DFT results

ordered WS1.5Se0.5 (#156) / optB88-vdW (remark: doubtful: it includes the strain energy of another functional's geometry) / formation energy -0.6 eV/atom
TlGaBi2 (#123) / PET-OMAD-S (machine-learned potential) / formation energy 0.0 eV/atom
Bi2RuAlO6 (#12) / SCAN (remark: doubtful: it includes the strain energy of another functional's geometry) / formation energy -1.5 eV/atom
TiTaCo2 (#25) / DFT (PBE) / formation energy -0.3 eV/atom
Sb2B3N5 (#42) / DFT (PBE) (remark: doubtful: it includes the strain energy of another functional's geometry) / formation energy 0.1 eV/atom
TaVMo2P4 (Pmm2) / DFT (r2SCAN) / formation energy -0.8 eV/atom
GeSb2S4, sheet / DFT (PBE) / formation energy -0.2 eV/atom
Ca2CoO3F (#67) / PBE+U / formation energy -2.8 eV/atom
CuInBr2I2 (P2/m) / PBE+D3(BJ) / formation energy -0.7 eV/atom
Sc3In2N5 (R-3m) / PET-OMat-S (machine-learned potential) / formation energy -1.1 eV/atom
CoNi3Si8 (#166) / BLYP (remark: doubtful: it includes the strain energy of another functional's geometry) / formation energy -0.1 eV/atom
ordered Sn0.1Ge0.9 (#160) / SCAN / formation energy 0.0 eV/atom
RuIrSi4 (P4/mmm) / DFT (PBEsol) / formation energy -0.4 eV/atom
ordered Mg0.75Zn0.25O (#65) / DFT (PBE) / formation energy -2.3 eV/atom
ordered In0.5Ga0.5Se (#187) / PBE+D3 / formation energy -0.6 eV/atom
Li2PtGa (#216) / DFT (PBEsol) / formation energy -0.6 eV/atom